The initial uptake of HfCl4 with no inhibitor on bare Cu(111) versus dried amorphous SiO2, with strained, exposed Si and 1.4 free OH per nm² (partial pressure of the precursor: 10 Pa) was studied in transition-state theory on optB88-vdW//r2SCAN+rVV10 (no better than guessing on published processes) (remark: r2SCAN+rVV10 missed its lab check on sticking probabilities; first steps on ideal surfaces, not a film's selectivity; one patch of a glass that a learned potential made; the limits are for a further step that takes 1 s or no time; the slab has a lower form; this approach missed its lab check on selectivity; uptake on dried SiO2 may be too high), where its lower limit of log10 of the uptake rate on Cu(111) over that on dried SiO2 (150 °C) equals -8.1, its lower limit of log10 of the uptake rate on Cu(111) over that on dried SiO2 (250 °C) equals -9.6, its lower limit of log10 of the uptake rate on Cu(111) over that on dried SiO2 (350 °C) equals -10.6, its upper limit of log10 of the uptake rate on Cu(111) over that on dried SiO2 (150 °C) equals 0.0, its upper limit of log10 of the uptake rate on Cu(111) over that on dried SiO2 (250 °C) equals 0.0 and its upper limit of log10 of the uptake rate on Cu(111) over that on dried SiO2 (350 °C) equals 0.0.